Relaxed structures from a DFT study of Si on Y's site next to a vacancy of O in Y2O3 (Ia-3); on the Y site with 6 O at a mean 2.28 Å

They can include metastable forms, forms that only their symmetry keeps from distorting, and reference structures, such as a clean host or a free molecule. Many lattices were held, and may come from another functional. Learned potentials proposed many of the starting structures, and made any amorphous part.

A supercell with the defect (95 O, 1 Si and 63 Y atoms, charge +2, net moment 1 μB), relaxed in HSE06:
159
Lattice="0 -10.6089 -10.6089 -10.6089 10.6089 0 10.6089 0 -10.6089" pbc="T T T"
O 6.807 -6.683 -20.19
O 9.597 -9.136 -19.849
O 1.373 -1.023 -19.697
Y 7.616 -5.302 -18.572
Y -2.298 0.009 -18.563
Y 5.306 -2.644 -18.241
Y 0.004 2.65 -18.213
O 9.234 -6.334 -17.391
O 3.934 -4.256 -17.406
O 1.379 1.052 -17.389
O 6.356 -6.789 -17.299
O 1.046 -3.825 -17.282
O -1.059 -1.493 -17.292
O 6.798 -3.917 -16.966
O 3.82 -1.384 -16.975
O -1.5 1.385 -16.951
Y 7.952 -7.607 -15.914
Y 0.015 -5.311 -15.91
Y 5.319 -5.29 -15.922
Y 2.656 -2.998 -15.916
Y -2.645 -2.317 -15.912
Y -0.002 0 -15.906
Y 2.648 2.308 -15.907
O 3.834 -6.716 -14.867
O -1.485 -3.942 -14.875
O 9.12 -3.917 -14.854
O 1.486 -1.386 -14.868
O -3.908 1.375 -14.863
O 4.259 -3.828 -14.532
O -4.279 -1.494 -14.539
O 6.372 -1.49 -14.531
O 1.042 1.486 -14.528
O -1.043 3.823 -14.535
O 6.672 -6.366 -14.412
O 1.381 -4.273 -14.411
O -1.401 -1.05 -14.417
O 3.927 1.045 -14.425
O 3.671 -9.653 -14.277
Y 5.303 -7.93 -13.587
Y 0 -2.651 -13.608
Y -2.304 -5.304 -13.264
Y 3.001 -5.301 -13.268
Y -3.023 0.001 -13.262
Y 2.303 0.002 -13.261
Y 7.621 0.003 -13.265
Y -2.309 5.3 -13.258
Y -0.013 -7.953 -12.946
Y -5.322 -2.665 -12.941
Y 5.304 -2.647 -12.915
Y -0.004 2.652 -12.913
O 1.76 -9.536 -12.314
O -6.948 -0.883 -12.344
O 1.392 -6.451 -12.1
O 6.671 -4.256 -12.096
O -3.934 -4.241 -12.131
O 3.927 -1.042 -12.091
O -1.401 1.037 -12.098
O 1.379 4.276 -12.113
O 4.276 -6.773 -11.984
O -1.049 -3.827 -11.991
O 1.039 -1.489 -11.984
O -4.28 1.5 -11.993
O 6.377 1.488 -11.993
O 4.258 3.835 -11.996
O -1.087 6.753 -12.001
O -1.453 -6.71 -11.681
O 3.8 -3.925 -11.656
O -3.918 -1.371 -11.666
O 6.806 -1.375 -11.657
O 1.483 1.384 -11.649
O -1.489 3.913 -11.646
Y 2.717 -7.585 -10.618
Y -5.302 -5.297 -10.615
Y 0.002 -5.314 -10.613
Y 5.317 -5.282 -10.61
Y -2.665 -2.993 -10.619
Y -8.026 -2.328 -10.601
Y 2.652 -2.299 -10.614
Y -5.334 0.047 -10.608
Y -0.005 0.005 -10.616
Y 5.315 0.002 -10.611
Y -2.653 2.31 -10.61
Y 7.98 2.297 -10.606
Y 2.654 3.003 -10.613
Y -0.004 5.302 -10.607
Y -2.652 7.604 -10.613
Y -0.02 10.501 -10.632
O 1.484 -3.93 -9.563
O -1.505 -1.382 -9.563
O -6.848 1.385 -9.591
O -3.823 3.923 -9.557
O -1.494 9.236 -9.566
O 3.819 1.386 -9.548
O 1.501 6.673 -9.538
O 1.067 -6.824 -9.252
O -6.354 -1.471 -9.291
O -4.252 -3.812 -9.242
O 4.258 -1.483 -9.217
O -1.062 1.488 -9.213
O 1.048 3.803 -9.227
O -4.258 6.796 -9.222
O -1.376 -4.265 -9.138
O 1.375 -1.031 -9.111
O -3.962 1.028 -9.137
O 6.698 1.05 -9.12
O -6.702 4.251 -9.144
O 3.937 4.264 -9.128
O -1.378 6.352 -9.116
Y 0.007 -2.656 -8.319
Y -5.307 2.658 -8.296
Y 5.324 2.661 -8.315
Y -0.002 7.95 -8.29
Y 2.294 -5.306 -7.954
Y -2.317 -0.008 -7.968
Y 2.998 -0.003 -7.969
Y -2.986 5.297 -7.956
Y 2.321 5.308 -7.963
Y -7.62 0 -7.946
Y 0.004 2.649 -7.606
Y -5.296 7.948 -7.619
O -3.913 -1.05 -6.797
O -1.367 4.234 -6.788
O -6.697 6.358 -6.772
O -3.95 9.573 -6.78
O 1.068 -3.77 -6.665
O -1 -1.473 -6.663
O 1.393 1.032 -6.703
O -6.349 1.492 -6.691
O -4.25 3.799 -6.689
O 4.273 1.494 -6.646
O 1.519 3.913 -6.363
O -3.816 6.679 -6.356
O 3.781 -1.376 -6.336
O -1.466 1.344 -6.326
O -9.122 3.945 -6.346
Y 2.701 2.359 -5.373
Y -0.007 -5.276 -5.292
Y -2.65 -2.317 -5.295
Y -5.303 -0.001 -5.306
Y -0.038 -0.016 -5.324
Y -2.647 2.983 -5.298
Y -5.285 5.28 -5.304
Y -7.886 7.592 -5.31
Y -5.305 10.561 -5.318
O -3.809 1.372 -4.261
O -6.797 3.932 -4.255
O -1.031 3.788 -3.908
O -6.326 6.781 -3.942
O -1.33 -1.043 -3.817
O 1.735 -0.892 -3.773
O -3.911 4.246 -3.822
O -9.206 6.486 -3.811
Y -5.304 2.649 -2.996
Y 0 -2.629 -2.892
Si 2.633 0.037 -2.697
Y -7.613 5.313 -2.652
O -1.318 1.049 -1.498
O -6.788 6.736 -1.067
O -9.769 8.857 -1.128
